DFT results

| Crystal | Symmetry | Case | Functional | Remark | Result |
|---|---|---|---|---|---|
| GaN | - | F–Mn defect pair (F_i–Mn_Ga), charge -1, spin 2, about Cs symmetry, nucleus: F with 1 Mn at 1.82 Å and 2 Ga at 2.04 Å, part of the defect, 1.82 Å from the atom with the most spin | r2SCAN on HSE06 geometries | in a test radical the isotropic part was over 25% off the all-electron value | a_iso(¹⁹F) 8.68 MHz; axial component b of the fluorine-19 hyperfine interaction (A∥ = a_iso + 2b) -9.38 MHz |
| HfSiO4 | I41/amd | F on O's site next to Y on Hf's site, charge +1, spin 1/2, about Cs symmetry, nucleus: F with 1 Si at 1.66 Å, 1 Y at 2.30 Å and 1 Hf at 2.51 Å, part of the defect, 4.33 Å from the atom with the most spin | r2SCAN on HSE06 geometries | in a test radical the isotropic part was over 25% off the all-electron value | a_iso(¹⁹F) -0.94 MHz; axial component b of the fluorine-19 hyperfine interaction (A∥ = a_iso + 2b) 0.56 MHz |
| monoclinic HfO2 | - | Y–F defect pair (YHf–FO), charge +1, spin 1/2, on the O site with 3 Hf at a mean 2.08 Å, about C1 symmetry, nucleus: F with 2 Hf at 2.11 to 2.26 Å and 1 Y at 2.23 Å, part of the defect, 2.82 Å from the atom with the most spin | DD-PBE0 on HSE06 geometries | - | a_iso(¹⁹F) 0.69 MHz; axial component b of the fluorine-19 hyperfine interaction (A∥ = a_iso + 2b) 4.60 MHz; Voronoi atomic spin population ρ 0.001 electrons |
| Si | - | F–Te defect pair (F_i–Te_Si), charge 0, spin 1/2, about C3v symmetry, nucleus: F with 1 Si at 1.72 Å, part of the defect, 6.02 Å from the atom with the most spin | r2SCAN on HSE06 geometries | the cell is far too small for this state; sensitive to the k-mesh; in a test radical the isotropic part was over 25% off the all-electron value | a_iso(¹⁹F) 23.5 MHz; axial component b of the fluorine-19 hyperfine interaction (A∥ = a_iso + 2b) 1.78 MHz |